compound  system  functional  remark  result
amorphous In-Zn oxide (In:Zn = 5:1)  O atom (bonded to 3 In; 3.01 Å from the defect) at interstitial H (charge +1; as a hydroxyl; nearest metals In at 2.6 Å, In at 2.8 Å, In at 2.9 Å, In at 2.9 Å and In at 3.1 Å)  HSE06 on r²SCAN geometries  such values missed their lab check; a learned potential made the glass  NQCC C_Q for ¹⁷O 5.90 MHz
amorphous In-Ga-Zn-O (In:Ga:Zn = 1:4:1)  O atom (neighbours Ga at 1.84 Å (which has 4 O), Ga at 1.97 Å (3 O), In at 2.14 Å (6 O); 2.52 Å from the defect) at an O vacancy with one H 2.6 Å away (charge -1; as H on metal; the missing O was bonded to 1 In and 2 Ga; the metals nearest to the vacant site are Ga at 1.4 Å, In at 1.9 Å, Ga at 2.1 Å, Zn at 3.1 Å and Ga at 3.4 Å)  r²SCAN  not checked against measurements; a learned potential made the glass; metals trap two of the electrons, and in HSE06 such forms are almost never as stable as charge +1; without the cell's charged background, about 0.2 eV higher per unit of positive charge; with the core hole its sign may differ  O 1s binding energy shift without final-state effects, relative to the O average in the defect-free film -0.04 eV; initial-state O 1s core-level shift (CLS) from the same atom's binding energy in the pristine structure -0.30 eV